- alpha-quartz germanium dioxide(0001), 9.5 Å thick: PBE+D3(BJ) (remark: doubtful: it includes the strain energy of another functional's geometry) E_surf 0.87 J m-2
- rock-salt silver chloride(110), 15.4 Å thick: PBEsol E_surf 0.38 J m-2
- ordered Hf₀.₅Ti₁.₅N(010) (Amm2, No. 38), 10.4 Å thick: r2SCAN E_surf 2.36 J m-2
- CsCl-type potassium chloride(110), 13.6 Å thick: PBEsol (remark: doubtful: it includes the strain energy of another functional's geometry) E_surf 0.22 J m-2; vs experiment: KCl (Fm-3m): mean surface energy 0.11 J/m² (298 K)